First-principles data

Al₂AsGa₂N₃ [P3m1] by HSE (remark: doubtful: it includes the strain energy of another functional's geometry) → ΔEf -0.58 eV/atom
CCd₃N₂Ni₉ [P3̄m1] by r²SCAN → ΔEf -0.07 eV/atom
α-cadmium sulfate by DFT-LDA (remark: doubtful: it includes the strain energy of another functional's geometry) → ΔEf -1.68 eV/atom [experiment: formation enthalpy -933.5 kJ/mol (298 K)]
Hf2Sn3Se10 [P-3m1] by r2SCAN+D3(BJ) → ΔEf -0.89 eV/atom
BiBrCa₄Te₂ [Cmme] by HSE → ΔEf -1.63 eV/atom
CaSc2O4 [Fd-3m] by MACE-MPA-0+D3(BJ) (machine-learned potential) → ΔEf -3.62 eV/atom
ScAl4N5 [Immm] by LAK → ΔEf -1.43 eV/atom
CdSiAs2 [Amm2] by PET-OMAD-S (machine-learned potential) → ΔEf 0.03 eV/atom [experiment: CdSiAs2 (I-42d): formation enthalpy -74.5 kJ/mol]